Computed values

Mo3VS6Se2 (P3m1), neutral S-on-Se antisite (site 1 of 2), 36-atom cell, from the pure elements by r²SCAN+D3(BJ) -> formation energy -0.53 eV
perovskite KVF3 (Pm-3m), neutral F vacancy, 40-atom cell, from the pure elements by hybrid DFT (HSE06) (remark: not the ground state; doubtful: it includes the strain energy of another functional's geometry) -> formation energy 6.21 eV
Zn2Ni9Sb (P4/mmm), neutral Zn-site vacancy, pure-element reservoirs, 48-atom supercell by DFT-PBEsol -> formation energy 2.59 eV
WNb2TaS8 (R3m), neutral S-site vacancy (site 6 of 8), pure-element reservoirs, 36-atom supercell by r²SCAN+SOC (remark: doubtful: it includes the strain energy of another functional's geometry) -> formation energy 2.30 eV
SnCuScS3 (P2_1/m), neutral Sn self-interstitial, pure-element reservoirs, 36-atom supercell by DFT (r2SCAN) (remark: doubtful: the cell, or its vacuum, may be too small for this result) -> formation energy 2.15 eV
Nb2Se3Te (P-6m2), neutral Te on the Se site (site 1 of 3), pure-element reservoirs, 36-atom supercell by HSE06+D3(BJ) (remark: doubtful: it includes the strain energy of another functional's geometry) -> formation energy 0.49 eV
In2Ir (Fm-3m), neutral In self-interstitial, iridium-rich, 24 atoms/cell by DFT (r2SCAN) -> formation energy 1.39 eV
alpha-Y2Si2O7, neutral O-site vacancy (site 4 of 14), pure-element reservoirs, 44-atom supercell by SevenNet-0 (machine-learned potential) -> formation energy 6.16 eV
Ir3Sc3Ge2Si (P31m), neutral Ir-site vacancy, pure-element reservoirs, 27-atom supercell by DFT (r2SCAN) -> formation energy 2.77 eV
GaIn4AsSb4 (Imm2), neutral Sb-site vacancy (site 3 of 4), pure-element reservoirs, 30-atom supercell by DFT (LDA) (remark: doubtful: it includes the strain energy of another functional's geometry) -> formation energy 2.57 eV
SnGaMg14 (P-6m2), neutral N interstitial, pure-element reservoirs, 32-atom supercell by vdW-DF3-opt2 (remark: doubtful: it includes the strain energy of another functional's geometry) -> formation energy -1.73 eV
AuMoZr2 (P4/mmm), neutral Mo on the Zr site, pure-element reservoirs, 32-atom supercell by DFT (r2SCAN) -> formation energy 1.20 eV
SnSi3CGe3 (Pmm2), neutral Ge on the Sn site, pure-element reservoirs, 32-atom supercell by PET-OMat-S (machine-learned potential) -> formation energy -0.50 eV
Ag6Ca5Sr (P2/m), neutral Ca-site vacancy (site 2 of 3), pure-element reservoirs, 24-atom supercell by DFT (r2SCAN) -> formation energy 0.78 eV
Al2Ga3InAs6 (Pm), neutral As-site vacancy (site 2 of 6), pure-element reservoirs, 48-atom supercell by DFT-PBEsol (remark: doubtful) -> formation energy 3.68 eV
AlPd6Mn (P4/mmm), neutral Mn on the Pd site (next to 4 Mn and 8 Pd), pure-element reservoirs, 32-atom supercell by DFT (r2SCAN) -> formation energy -0.49 eV